Task: estimate the HSE06 with spin–orbit coupling result for orthorhombic Cs2Te2 (Pbam).
Answer: carrier concentration n = p in the undoped material at 900 K 5.8e+15 per cm³

Q: What does PBEsol with spin–orbit coupling give for orthorhombic In2PtBa (Cmcm)?
A: The Drude plasma frequency is 3.6 eV, the rms Fermi velocity is 0.57 ×10⁶ m/s, the spin-summed Fermi-level DOS is 0.41 per eV per atom, the λ_ep is 0.33, the electron–phonon transport coupling constant λ_tr is 0.33 and the phonon energy at which the cumulative transport electron-phonon coupling reaches half its total is 8.9 meV.

Q: What does PBEsol give for tetragonal MnLaGe (P4/nmm)?
A: The plasma energy ħω_p per spin is 1.1 eV, the Fermi-level DOS for each spin direction is 0.22 per eV per atom, the λ_e-ph (spin-up and spin-down carriers, each) is 0.24 and the transport EPC parameter in each spin channel is 0.25.

Q: What does r2SCAN give for Sr2MgZrS5 (Cmc21) (remark: signs depend on the cell's orientation)?
A: The piezoelectric modulus d15 is 17.8 pC/N, the piezoelectric modulus d24 is 6.1 pC/N, the piezoelectric modulus d31 is -2.4 pC/N, the piezoelectric modulus d32 is -0.1 pC/N and the piezoelectric modulus d33 is 20.2 pC/N.

Task: estimate the r2SCAN with spin–orbit coupling result for tetragonal Nb2CuSrO6F (I-4m2) (remark: The undoped crystal's own electrons and holes change the coefficient by 10 μV/K or more up to 10²⁰ per cm³ at 300 K, up to 10²¹ at 600 K and up to 10²¹ at 900 K, and the second set's often at heavier doping and lower temperature too. Those values, of which some even have their sign reversed, hang on the gap, and on giving electrons and holes the same relaxation time. r2SCAN usually makes a gap too narrow. HSE06 gives these bands a gap of 1.28 eV; The holes are so heavy that they may hop rather than move in bands, which the calculation assumes).
Answer: carrier concentration n = p in the undoped material at 300 K 7e+18 per cm³, carrier concentration n = p in the undoped material at 600 K 8e+19 per cm³ and carrier concentration n = p in the undoped material at 900 K 2.1e+20 per cm³

Q: What does HSE06 with spin–orbit coupling give for electron carriers in tetragonal Al2GeTe4 (I-4)?
A: The S (300 K, doping 1e+18 cm⁻³) is -485 μV/K, the S (300 K, doping 1e+19 cm⁻³) is -290 μV/K, the S (300 K, doping 1e+20 cm⁻³) is -119 μV/K and the S (300 K, doping 1e+21 cm⁻³) is -42 μV/K.

Q: What does r2SCAN give for rhombohedral BiSrO3 (R3) (300 K)?
A: The phonon frequency below which 50% of the heat is carried for a grain size of 100 nm is 49 cm⁻¹ and the phonon frequency below which 90% of the heat is carried for a grain size of 100 nm is 136 cm⁻¹.

Task: estimate the HSE06 with spin–orbit coupling result for electron carriers in monoclinic Sn3SrSe4 (Pm).
Answer: largest ratio of power factor to scattering time at 300 K 9.3 ×10¹⁰ W/(m K² s), largest ratio of power factor to scattering time at 600 K 22 ×10¹⁰ W/(m K² s) and largest ratio of power factor to scattering time at 900 K 39 ×10¹⁰ W/(m K² s)

Q: What does r2SCAN with spin–orbit coupling give for Ba6Ge2NF (P21/c) (remark: The undoped crystal's own electrons and holes change the coefficient by 10 μV/K or more up to 10¹⁸ per cm³ at 600 K and up to 10¹⁹ at 900 K, and the second set's often at heavier doping and lower temperature too. Those values hang on the gap, and on giving electrons and holes the same relaxation time. r2SCAN usually makes a gap too narrow. HSE06 gives these bands a gap of 0.78 eV)?
A: The σ_3/τ (undoped, 300 K) is 1.3e-05 ×10¹⁸ per Ω m s, the σ_3/τ (undoped, 600 K) is 0.016 ×10¹⁸ per Ω m s and the σ_3/τ (undoped, 900 K) is 0.22 ×10¹⁸ per Ω m s.

Task: estimate the HSE06 result for monoclinic InTeO3Br (P2_1/c).
Answer: ε_∞ 4.19, optical refractive index 2.05, optical birefringence 0.215, normal-incidence reflectivity from ε_∞ 0.118 and electronic polarizability volume 12.7 Å³ per formula unit

Q: What does r2SCAN+rVV10 give for orthorhombic CrAsS3 (Pnma) (600 K)?
A: The median v_g (heat carriers, highest-κ direction) is 2.3 km s⁻¹ and the median relaxation time of heat-carrying phonons along the highest-κ direction is 3.8 ps.

Q: What does r2SCAN+rVV10 give for tetragonal Al2BiSe4 (P4/nnc) (600 K)?
A: The lattice thermal conductivity along the a axis within a single 100 nm grain is 0.84 W m⁻¹ K⁻¹, the b-axis lattice thermal conductivity of a single 100 nm grain is 0.84 W m⁻¹ K⁻¹ and the lattice thermal conductivity along the c axis within a single 100 nm grain is 1.9 W m⁻¹ K⁻¹.

Task: estimate the r2SCAN result for tetragonal CuAg2SbS4 (I-42m) (300 K).
Answer: median mean free path of heat-carrying phonons 6.5 nm, thermal-conductivity-weighted median phonon group velocity 1.6 km s⁻¹ and median lifetime of heat-carrying phonons 5.1 ps

Task: estimate the r2SCAN result for monoclinic Ti3PbO7 (P2_1/m).
Answer: static ε_r 50

Task: estimate the r2SCAN result for monoclinic TiRhCa2O6 (P2_1/c) (300 K).
Answer: lattice thermal conductivity along the a axis within a single 100 nm grain 4.2 W m⁻¹ K⁻¹, b-axis lattice thermal conductivity of a single 100 nm grain 4.3 W m⁻¹ K⁻¹ and lattice thermal conductivity along the c axis within a single 100 nm grain 4.7 W m⁻¹ K⁻¹

Task: estimate the r2SCAN result for rhombohedral Rb2ZrI6O18 (R-3) (300 K).
Answer: wavenumber below which vibrational modes carry 50% of the heat current 33 cm⁻¹ and wavenumber below which vibrational modes carry 90% of the heat current 207 cm⁻¹

Task: estimate the r2SCAN result for orthorhombic Bi2GeO5 (Cmc2_1).
Answer: rms vibrational amplitude of bismuth along a single axis at T = 0 K 0.032 Å, rms vibrational amplitude of germanium along a single axis at T = 0 K 0.036 Å and rms vibrational amplitude of oxygen along a single axis at T = 0 K 0.062 Å

Q: What does r2SCAN with spin–orbit coupling give for electron carriers in NaCl-type potassium bromide?
A: The S (600 K, doping 1e+18 cm⁻³) is -461 μV/K, the S (600 K, doping 1e+19 cm⁻³) is -266 μV/K and the S (600 K, doping 1e+20 cm⁻³) is -102 μV/K.

Task: estimate the r2SCAN+rVV10 result for trigonal NaMn(SCN)3·3H2O (P-3).
Answer: rms vibrational amplitude of sulfur along a single axis at T = 298 K 0.160 Å

Task: estimate the r2SCAN result for Fe5Co3 (Im-3m).
Answer: Raman efficiency (strongest line) 0 ×10⁻⁹ per cm per sr and differential Raman cross section per unit volume summed over all lines 0 ×10⁻⁹ per cm per sr

Task: estimate the r2SCAN result for monoclinic strontium hexahydroxozincate (P2_1/c).
Answer: rms vibrational amplitude of strontium along a single axis at T = 298 K 0.097 Å, rms vibrational amplitude of zinc along a single axis at T = 298 K 0.124 Å, rms vibrational amplitude of oxygen along a single axis at T = 298 K 0.113 Å and rms vibrational amplitude of hydrogen along a single axis at T = 298 K 0.161 Å

Task: estimate the HSE06 with spin–orbit coupling result for holes in Cu2CdGeTe2S2 (Fmm2).
Answer: S (900 K, doping 1e+18 cm⁻³) 244 μV/K, S (900 K, doping 1e+19 cm⁻³) 479 μV/K, S (900 K, doping 1e+20 cm⁻³) 300 μV/K and S (900 K, doping 1e+21 cm⁻³) 136 μV/K

Q: What does r2SCAN give for monoclinic TaZr2C2 (C2/c)?
A: The average self-force constant of Zr is 229 N/m, the average self-force constant of Ta is 305 N/m and the average self-force constant of C is 229 N/m.

Task: estimate the r2SCAN+U and HSE06 result for triclinic CoCaP2O7 (P-1).
Answer: static ε_r 9

Task: estimate the r2SCAN+U result for CrAsO4 (Pnma) (at 300 K).
Answer: median mean free path of heat-carrying phonons 73 nm, thermal-conductivity-weighted median phonon group velocity 3.6 km s⁻¹ and median lifetime of heat-carrying phonons 17 ps

Task: estimate the r2SCAN+rVV10 result for triclinic SnCu2BaSeS3 (P1).
Answer: c_v at 298 K 0.333 kJ/(kg K)

Task: estimate the r2SCAN+rVV10 result for sulvanite-type copper vanadium telluride (600 K).
Answer: phonon frequency below which 50% of the heat is carried for a grain size of 100 nm 39 cm⁻¹ and phonon frequency below which 90% of the heat is carried for a grain size of 100 nm 86 cm⁻¹

Q: What does r2SCAN+U give for tetragonal strontium nickel molybdate (I4/m)?
A: The average self-force constant of Sr is 98 N/m, the average self-force constant of Ni is 196 N/m, the average self-force constant of Mo is 580 N/m and the average self-force constant of O is 197 N/m.

Q: What does r2SCAN give for Ag5Mg3F12 (P-62m)?
A: The rms vibrational amplitude of silver in the c direction at 298 K is 0.150 Å, the rms displacement of Ag perpendicular to c at 298 K is 0.148 Å, the rms vibrational amplitude of magnesium in the c direction at 298 K is 0.088 Å, the rms displacement of Mg perpendicular to c at 298 K is 0.108 Å, the rms vibrational amplitude of fluorine in the c direction at 298 K is 0.115 Å and the rms displacement of F perpendicular to c at 298 K is 0.126 Å.

Q: What does r2SCAN+rVV10 give for tetragonal HfP2S8 (P-4n2)?
A: The c_v at 298 K is 0.466 kJ/(kg K).

Q: What does r2SCAN+U give for MgCoP4O12 (C2/c)?
A: The average self-force constant of Mg is 156 N/m, the average self-force constant of Co is 186 N/m, the average self-force constant of P is 1044 N/m and the average self-force constant of O is 401 N/m.

When CaSiO3 (C2/c) is measured, the density is 2.905 g/cm³ (α, pseudowollastonite).
Q: What does r2SCAN give for two-layer pseudowollastonite (calcium metasilicate) (C2/c)?
A: The energy above the hull (EAH) is 17 meV atom⁻¹, the atomisation energy per atom is 6.31 eV/atom and the mass density is 2.92 g/cc.